{"compound": "InGaZnO4 in a low-density amorphous state at 4.75 g/cm³", "system": "O atom (bonded to 1 In, 1 Ga and 1 Zn at 1.82 to 2.07 Å) (the higher in coupling of 2 such), no defects, quench #6", "method": "DFT-r2SCAN", "remark": "such values missed their lab check; a learned potential made the glass", "¹⁷O QCC (C_Q) [MHz]": 5.48, "quadrupolar asymmetry parameter η_Q": 0.02}
{"compound": "an isolated pair of neutral Na and I atoms", "system": "lowest electronic state found, relative to the separate atoms", "method": "scalar-relativistic PBE0", "remark": "not checked against measurements", "potential energy of interaction with the atoms 0.2 Å apart [eV]": 10331.3, "potential energy of interaction with the atoms 0.25 Å apart [eV]": 6369.9, "potential energy of interaction with the atoms 0.3 Å apart [eV]": 4233.6, "potential energy of interaction with the atoms 0.35 Å apart [eV]": 2955.3, "potential energy of interaction with the atoms 0.4 Å apart [eV]": 2101.4, "potential energy of interaction with the atoms 0.45 Å apart [eV]": 1518.2}
{"compound": "Ir", "space_group": "Fm-3m", "system": "Os solute substituting for Ir at the 60° dislocation with Burgers vector 1/2⟨110⟩, b = 1/2⟨110⟩, line direction ⟨110⟩, slip plane (111), defect spacing of 8.1 Å along the line", "method": "DFT-PBEsol", "nearest-neighbor distance of Os at the dislocation core [Å]": 2.6, "Löwdin atomic charge of Os at the dislocation core [e]": 0.19, "distance from the dislocation core center to the most stable site [Å]": 5.6, "ΔV/V (Voronoi) of its most favorable site in the clean core [%]": -3.2}
{"compound": "gaseous CoMe(CO)2", "system": "name: dicarbonyl(methyl)cobalt", "method": "ωB97X-D3(BJ)", "lowest CO ligand spin population (Hirshfeld)": -0.02, "highest Hirshfeld spin population on one carbonyl ligand": -0.01}